Calculated properties

Ni2 Sb1 Te2 (#194)
functional: r2SCAN
phonon energy ħω below which 50% of the resistivity ρ(77 K) arises: 10 meV